Calculated properties

In2SbBi (R3m) / DFT-PBEsol / mean atomic volume 36.2 Å3/atom